Simulation summary

When an O atom (neighbours Zn at 1.82 Å (which has 3 O), Zn at 1.98 Å (4 O), Zn at 2.03 Å (4 O), Zn at 2.03 Å (4 O); 3.03 Å from the defect) at an O vacancy (charge +2; the missing O was bonded to 5 Zn; nearest metals Zn at 2.3 Å, Zn at 2.3 Å, Zn at 2.4 Å, Zn at 2.6 Å and Zn at 2.7 Å) in Ga-Zn-O in the amorphous phase (Ga:Zn at. ratio 1:5) is calculated with LAK on r2SCAN geometries (remark: such values missed their lab check; a learned potential made the glass; includes a lasting rearrangement of the glass), the NQCC C_Q for ¹⁷O is 3.04 MHz and the EFG tensor asymmetry is 0.21. When gaseous GaF3(py) (name: trifluoro(pyridine)gallium) is calculated with binary-encounter-Bethe (BEB) theory on G0W0 levels//ωB97X-D3(BJ) (remark: not checked against measurements), the electron energy E_max at peak ionization cross section is 94 eV. When CH3OH(ads) → CH2OH(ads) + H(ads) on Ru(0001) at a CO precoverage of 5.9 nm⁻² (1.02 nm² surface supercell) is calculated with harmonic transition-state theory on optB88-vdW//rev-vdW-DF2 (remark: the same calculation in rev-vdW-DF2 missed its lab check on clean surfaces' barriers; any barrier to entering the layer is left out), the log10 of the probability of reaction per impinging gas molecule at 300 °C, provided the layer does not block it is -2.6. When an ordered monolayer of the carboxylic acid C12H24O3 (R-COOH → RCOO* + H*, R = 11-hydroxyundecyl, H* on a surface anion) on bare rutile SnO2(110) (coverage 4.66 molecules nm⁻², 2 per surface cell) is calculated with optB88-vdW on rev-vdW-DF2 geometries (remark: not checked against measurements; sensitive to the slab's thickness; not every molecule is bonded to the surface; protons moved, so the layer isn't quite the equation's product), the energy of reaction per attached molecule starting from the unfunctionalised substrate and the gas (negative if downhill) is -3.29 eV. We ran transition-state theory on HSE06-D3(BJ)//r2SCAN+rVV10 on the etch step (*O)SiF3 + Cl(g) → *O• + SiClF3(g) (Cl• breaking the last Si-O back bond, from the Si side; once the site has reacted with 1 HF) on amorphous SiO2 (4.1 F nm⁻²) (initial Si site coordination: 3 F at 1.56/1.56/1.57 Å + 1 O at 1.60 Å, A_cell = 1.45 nm²) (remark: this method missed its lab check on barriers; one patch of a glass that a learned potential made; one site of one small amorphous model; semilocal DFT tends to lower or remove radicals' barriers; the products lie above the transition state; the surface is metastable, as it has a lower form; without the halogen atom's spin-orbit coupling) and found that its log10 of the reaction rate per free site (s⁻¹) from the gas at 1 Torr and 25 °C is -12.7, its log10 of the reaction rate per free site (s⁻¹) from the gas at 1 Torr and 250 °C is -5.6 and its log10 of the reaction rate per free site (s⁻¹) from the gas at 1 Torr and 600 °C is -1.7. We ran r2SCAN+rVV10 on the etch step (*Ge)2(*GeH)GeF + HF(g) + H2O(g) → (*Ge)2GeF2 + *GeH2 + H2O(g) (HF breaking the Ge-Ge dimer bond, with H2O as the proton's relay) on Ge(100)-(2×1), with one H on each dimer atom (1.28 nm² cell) (remark: this method missed its lab check on barriers) and found that its activation energy Ea with respect to the adsorbed reactant state is 1.36 eV. When a nitrogen–gallium defect pair (NO–GaAl) in theta-Al2O3 (charge 0, spin 1/2, on the Al site with 4 O at a mean 1.77 Å and the O site with 3 Al at a mean 1.79 Å, about C1 symmetry, nucleus: O with 3 Al at 1.76 to 1.89 Å, 2.6 Å from the atom with the most spin) is calculated with r2SCAN on HSE06 geometries, the CQ(¹⁷O) is 2.85 MHz and the spin density integrated over the atom's Voronoi cell is 0.062 electrons. We ran HSE06 on a platinum atom occupying an aluminum lattice site (PtAl) in AlN (charge +2, spin 1/2, about Cs symmetry, nucleus: Al with 4 N at 1.86 to 1.95 Å, 3.23 Å from the atom with the most spin, mean of 2 alike) (remark: the isotropic part lacks core polarization) and found that its ²⁷Al isotropic hyperfine coupling constant is 13.0 MHz and its ²⁷Al anisotropic hyperfine constant b (A∥ = a + 2b) is 1.56 MHz.